YRu2P2 (Fmmm, #69) by r2SCAN => volume 15.6 Å³/atom
Li2TlI3 (P-4m2), at 4 GPa by HSE06 => calculated smallest direct gap 4.117 eV
Cd2ZnSe2Te (Imm2, #44) by GW (G₀W₀@PBEsol) => calculated band gap 1.08 eV
HfNiZn2 (F-43m, #216) by HSE06 (remark: without LO-TO splitting) => highest zone-center phonon frequency 206 cm-1
zirconium orthogermanate (I4_1/a, #88), +4.5% (001) biaxial strain by v2-sregTM => calculated smallest direct gap 3.576 eV
C5H3ClN2O2 (P1, #1), at 4 GPa by HSE06+D3(BJ) (remark: without LO-TO splitting) => highest zone-center phonon frequency 3281 cm-1
ordered Sc0.25Ga0.25Al0.5N (Pm, #6) by mBJ => calculated smallest direct gap 4.344 eV
ordered Cu2ZnSnSe3.5S0.5 (P1, #1) by r2SCAN => volume 22.7 Å³/atom
ZnLi2SiS4 (Pmn21) by MGGAC => calculated smallest direct gap 4.098 eV
ordered YSi0.25Ge0.75 (Cm, #8) by PET-OMat-S (machine-learned potential) => formation energy -0.88 eV/atom
Mg6S2Te3Se (Cm, #8) by PBEsol => bulk modulus 43 GPa
cubic BaFeO3, +2.4% (111) biaxial strain, out-of-plane dimension fixed by HISS => lowest optical phonon at the zone centre (negative if imaginary) 49.89 cm⁻¹